Calculated properties

| crystal | symmetry | case | method | remark | result |
|---|---|---|---|---|---|
| monoclinic ZrO₂ | P2₁/c, #14 | Co_Zr defect, total magnetization (μB): 4 for q = -1, 3 for q = -2 | HSE06 | such values missed their lab check | emission width at 0 K (electron capture at charge -1) 0.55 eV |
| Si-I | - | (Hᵢ + Se_Si) complex, total magnetization (μB): 0 for q = +1, 1 for q = 0 | DD-r2SCAN | depends on the cell's size; such values missed their lab check | emission width at 0 K (hole capture at charge 0) 0.07 eV |
| alpha-quartz SiO₂ | P3₂21, #154 | As_Si defect, total magnetization (μB): 1 for q = 0, 0 for q = -1 | HISS | one charge is never the lowest (negative U); such values missed their lab check | emission width at 0 K (electron capture at charge 0) 0.76 eV; emission width at 0 K (hole capture at charge -1) 0.67 eV |
| monoclinic HfO2 | P21/c | interstitial Ru, net spin 1 μB at charge +1 and 0 μB at charge 0 | HSE06 | such values missed their lab check | emission width at 0 K (electron capture at charge +1) 0.47 eV |
| β-Ga₂O₃ | C2/m, #12 | As_O defect, at the O site with 3 Ga neighbors (average distance 1.91 Å), spin moment 0 μB in the +3 charge state and 1 μB in the +2 charge state, with the +3 charge state in a metastable structure | HSE06 | it has rearranged away from the named sites; one charge is never the lowest (negative U); the host also self-traps holes; such values missed their lab check | emission width at 0 K (hole capture at charge +2) 0.45 eV |
| beta-Si₃N₄ | P6₃/m, #176 | Bi_Si defect, net magnetization 1 μB (q = 0), 0 μB (q = -1), metastable geometry for q = 0 | HISS | it has rearranged away from the named sites; one charge is never the lowest (negative U); such values missed their lab check | emission width at 0 K (electron capture at charge 0) 0.69 eV; emission width at 0 K (hole capture at charge -1) 0.67 eV |
| zircon-type HfSiO₄ | - | V_Hf defect, net magnetization 2 μB (q = +2), 1 μB (q = +1), metastable geometry for q = +1 | DD-r2SCAN | such values missed their lab check | emission width at 0 K (electron capture at charge +2) 0.60 eV |
| zinc-blende InP | F-43m | interstitial H, net spin 1 μB at charge 0 and 0 μB at charge -1, in a metastable form at charge 0 | HISS | one charge is never the lowest (negative U); such values missed their lab check | emission width at 0 K (electron capture at charge 0) 0.17 eV |
| 4H-SiC | P6₃mc, #186 | V_Si defect, hexagonal Si site, spin moment 2 μB in charge state 0 and 3 μB in charge state -1, metastable in charge state 0 | DD-r2SCAN | may be a broken-symmetry spin state; such values missed their lab check | emission width at 0 K (electron capture at charge 0) 0.33 eV; emission width at 0 K (hole capture at charge -1) 0.32 eV |
| wurtzite GaN | P63mc | Re on Ga's site, net spin 2 μB at charge +2 and 1 μB at charge +1 | HSE06 | such values missed their lab check | emission width at 0 K (electron capture at charge +2) 0.35 eV; emission width at 0 K (hole capture at charge +1) 0.38 eV |
| InGaZnO4 | P2/m | Al on Ga's site next to a vacancy of O, with its cations ordered, on the O site with 2 Ga + 2 Zn neighbours at a mean 1.99 Å, net spin 1 μB at charge +1 and 0 μB at charge 0, in a metastable form at charge +1 | HISS | one charge is never the lowest (negative U); the pair isn't bound at some charges; such values missed their lab check | emission width at 0 K (hole capture at charge 0) 0.48 eV |
| diamond-cubic Ge | Fd3̄m, #227 | Y_Ge defect, total magnetization (μB): 0 for q = +1, 1 for q = 0 | HISS | it has rearranged away from the named sites; one charge is never the lowest (negative U); such values missed their lab check | emission width at 0 K (electron capture at charge +1) 0.08 eV; emission width at 0 K (hole capture at charge 0) 0.06 eV |
| zinc-blende SiGe | F-43m | Cr on Si's site, an ordered alloy, net spin 2 μB at charge 0 and 3 μB at charge -1 | HSE06 | may be a broken-symmetry spin state; such values missed their lab check | emission width at 0 K (electron capture at charge 0) 0.09 eV; emission width at 0 K (hole capture at charge -1) 0.10 eV |
| wurtzite AlN | P6₃mc, #186 | (V_Al + Y_Al) complex, net magnetization 2 μB (q = -1), 1 μB (q = -2), metastable geometry for q = -2 | r²SCAN | such values missed their lab check | emission width at 0 K (electron capture at charge -1) 0.44 eV; emission width at 0 K (hole capture at charge -2) 0.43 eV |
| Si2N2O | Cmc21 | vacancy of O, net spin 1 μB at charge +1 and 0 μB at charge 0 | HISS | one charge is never the lowest (negative U); such values missed their lab check | emission width at 0 K (electron capture at charge +1) 0.72 eV |